DFT results

Task: estimate the sX-LDA result for O (P42/mnm).
Answer: magnetization M 1.00 μ_B/atom

Q: What does GFN1-xTB (tight binding) give for TaW$_{3}$Se$_{8}$ (P$\bar{6}$m2, #187) (uniaxial strain ε = -1% along [11$\bar{2}$0])?
A: The electronic density of states near the Fermi level (within about 0.4 eV) is 0.352 states/eV per atom, the elastic strain energy is 0.966 meV per atom and the σ (uniaxial, tension positive) is -1.556 GPa.

Task: estimate the PET-MAD-S 1.6 (machine-learned potential) result for NbVS$_{5}$ (P4/nmm, #129).
Answer: modulus of rigidity (Hill average) 15.32 GPa, Hill Young's modulus E$_{H}$ 38.96 GPa, single-crystal elastic constant C11 88.38 GPa, single-crystal elastic constant C12 21.59 GPa, single-crystal elastic constant C13 14.71 GPa and single-crystal elastic constant C33 25.20 GPa

Q: What does SCAN give for MnCo2 (Fd-3m)?
A: The electronic density of states near the Fermi level (within about 0.2 eV) is 0.871 states/eV per atom, the near-E$_{F}$ spin polarization is -66.34 % and the highest spin moment of any atom is 3.787 Bohr magnetons.

Task: estimate the DFT (r2SCAN) result for UIrGe2 (Immm).
Answer: electronic density of states near the Fermi level (within about 0.4 eV) 0.680 states/eV per atom, near-E$_{F}$ spin polarization 47.02 % and highest spin moment of any atom 2.415 Bohr magnetons

Task: estimate the DFT (PBEsol) result for Mn3Co5 (Pmm2) (+1.5% biaxial strain in the (001) plane).
Answer: longest Co bond length in the first coordination shell 2.456 angstrom and (001) out-of-plane strain -0.893 %

Q: What does DFT (r2SCAN) give for Y$_{2}$Pt$_{4}$ZnGa$_{3}$ (P$\bar{4}$m2, #115)?
A: The formation energy is -1.03 eV/atom.

Measurements on BaF2 (Fm-3m) at ambient pressure find a refractive index of 1.49 (at 325 nm).
Q: What does DFT (r2SCAN) give for hexagonal BaF$_{2}$ (at p = 4 GPa)?
A: The optical absorption threshold at 10 per micron is 7.861 eV, the reflectance (589 nm) is 6.085 %, the refractive index at a wavelength of 589 nm is 1.655, the 589 nm extinction coefficient is 0.000, the refractive index at a wavelength of 193 nm is 1.831 and the 193 nm extinction coefficient is 0.000.

Q: What does TASK give for AgCu$_{2}$AsSe$_{4}$ (P$\bar{4}$2m, #111)?
A: The calculated band gap is 0.00 eV.

Q: What does DFT (PBEsol) give for HfV2WO10 (P4)?
A: The calculated E$_{g}$ (direct) is 1.123 eV.

Q: What does PET-OMat-S (machine-learned potential) give for Y2CoFeCSi2 (Cm)?
A: The modulus of rigidity (Hill average) is 78.91 GPa, the Hill Young's modulus E$_{H}$ is 196.0 GPa, the Poisson's ratio (Voigt–Reuss–Hill average) is 0.242, the polycrystalline longitudinal sound velocity is 6.443 km s⁻¹, the isotropic aggregate V$_{S}$ is 3.759 km s⁻¹ and the Debye temperature from elastic constants is 499.8 K.

Task: estimate the hybrid DFT (HSE06) result for LiZrRhGe (F$\bar{4}$3m, #216) (remark: doubtful).
Answer: hole effective mass m$_{h}$* harmonically averaged over directions 0.829 m_e